Relaxed structures from a DFT study of the reaction O-H* + RuCp2 → O-Ru(C5H5)* + CpH (first ligand exchange) on hydroxylated α-Al2O3(0001), with 15.3 bridging OH per nm²

They can include metastable forms and reference structures, such as a clean host or a free molecule. Learned potentials proposed many of the starting structures, and made any amorphous part.

A slab (Al49C5H25O84Ru), relaxed in r2SCAN+rVV10 with the first 35 atoms held:
164
Lattice="12.5758 0 0 -6.2879 10.891 0 0 0 25" pbc="T T F"
Al 0.001 0 6
Al 8.085 1.556 6
Al 3.594 3.112 6
Al -0.897 4.668 6
Al 7.187 6.224 6
Al 2.696 7.78 6
Al -1.796 9.335 6
O 11.002 0.59 6.137
O 1.299 1.069 6.137
O 3.871 1.453 6.137
O 6.511 2.146 6.137
O 9.383 2.625 6.137
O -0.621 3.009 6.137
O 2.019 3.702 6.137
O 4.892 4.181 6.137
O 7.464 4.565 6.137
O -2.472 5.258 6.137
O 0.401 5.737 6.137
O 2.972 6.121 6.137
O 5.612 6.814 6.137
O -4.091 7.293 6.137
O -1.519 7.677 6.137
O 1.121 8.369 6.137
O 3.994 8.848 6.137
O 6.565 9.233 6.137
O -3.37 9.925 6.137
O -0.498 10.404 6.137
O 2.074 10.789 6.137
Al 5.391 1.038 7.002
Al 0.899 2.594 7.002
Al 8.984 4.149 7.002
Al 4.492 5.705 7.002
Al 0.001 7.261 7.002
Al -4.49 8.817 7.002
Al 3.594 10.373 7.002
Al 2.695 0.518 7.278
Al 10.78 2.076 7.282
Al 6.291 3.632 7.281
Al 1.795 5.188 7.28
Al -2.693 6.741 7.281
Al 5.39 8.298 7.283
Al 0.9 9.854 7.281
O 4.275 0.067 8.284
O 6.789 0.56 8.28
O 9.599 0.932 8.279
O -0.213 1.618 8.277
O 2.3 2.112 8.272
O 5.106 2.488 8.281
O 7.867 3.177 8.281
O 10.38 3.671 8.275
O 0.616 4.043 8.279
O 3.38 4.736 8.276
O 5.891 5.228 8.28
O 8.699 5.601 8.279
O -1.117 6.291 8.276
O 1.401 6.785 8.276
O 4.208 7.156 8.284
O 6.97 7.845 8.284
O -3.093 8.34 8.278
O -0.283 8.715 8.278
O 2.481 9.4 8.282
O 4.993 9.891 8.28
O -4.775 10.269 8.281
Al 3.59 3.115 9.127
Al 6.287 10.889 9.149
Al 8.09 1.557 9.152
Al -0.904 4.668 9.165
Al 7.191 6.221 9.155
Al 2.694 7.777 9.158
Al -1.794 9.332 9.15
Al 5.395 1.035 9.609
Al 0.893 2.603 9.61
Al 8.989 4.153 9.615
Al 4.491 5.713 9.614
Al -0.005 7.265 9.608
Al -4.495 8.811 9.611
Al 3.591 10.369 9.615
O -0.632 3.22 10.445
O 2.233 3.583 10.449
O 0.202 5.634 10.437
O 8.36 0.119 10.465
O 11.188 0.475 10.466
O 1.119 0.978 10.47
O 3.869 1.672 10.471
O 6.694 2.035 10.47
O 9.194 2.519 10.465
O 4.719 4.08 10.467
O 7.467 4.791 10.465
O -2.282 5.136 10.474
O 2.97 6.334 10.472
O 5.799 6.703 10.476
O 8.303 7.186 10.469
O -1.521 7.905 10.463
O 1.307 8.258 10.464
O 3.81 8.739 10.475
O 6.571 9.462 10.472
O -3.191 9.812 10.469
O -0.687 10.301 10.469
Al 2.689 0.508 11.355
Al 10.776 2.079 11.384
Al 6.312 3.636 11.391
Al 1.751 5.18 11.363
Al -2.677 6.724 11.388
Al 5.394 8.297 11.397
Al 0.901 9.848 11.389
Al 12.551 0.03 11.723
Al 8.064 1.572 11.723
Al 3.617 3.129 11.67
Al 7.173 6.248 11.729
Al 2.673 7.786 11.738
Al -1.824 9.355 11.725
Al -0.86 4.667 11.768
O 0.686 4.206 12.524
O 4.061 0.016 12.614
O 6.933 0.445 12.607
H 4.841 0.6 12.62
O 9.601 1.095 12.567
O -0.437 1.543 12.623
O 5.128 2.665 12.565
O 7.676 3.099 12.628
O -2.024 3.551 12.626
O 3.165 4.628 12.637
O 6.049 5.111 12.621
O 8.713 5.765 12.57
O -1.312 6.211 12.623
O 1.521 6.671 12.567
H -0.548 6.812 12.643
O 4.216 7.31 12.585
O 6.772 7.769 12.634
O -2.946 8.225 12.61
O -0.285 8.893 12.573
O 2.271 9.316 12.632
O 5.152 9.778 12.617
O -4.759 10.491 12.578
O 2.498 2.085 12.716
H 0.262 2.219 12.657
H 8.437 3.705 12.651
H 7.535 8.37 12.659
H 3.019 9.937 12.655
H 3.878 5.28 12.777
H 7.32 0.166 13.441
H 3.038 1.646 13.386
H -1.604 3.273 13.445
H 6.463 4.822 13.438
H -2.552 7.937 13.437
H 5.553 9.495 13.443
H 9.774 1.372 13.466
H 5.251 2.945 13.472
H 8.894 6.004 13.478
H 1.671 6.329 13.454
H 4.362 7.596 13.487
H -0.109 9.137 13.481
H -4.625 10.803 13.473
Ru 1.817 3.816 14.171
H -0.013 5.487 15.531
H -0.425 2.794 15.658
C 0.52 3.309 15.743
C 0.741 4.731 15.702
C 2.145 4.965 15.897
H 2.625 5.934 15.915
H 1.979 1.625 16.004
C 1.803 2.691 15.953
C 2.803 3.701 16.086
H 3.851 3.545 16.295
